First-principles data

Compound	Space group	Theory	Remark	Formation energy [eV per atom]
Al3NPAs	Imm2	SCAN	doubtful: it includes the strain energy of another functional's geometry	-0.70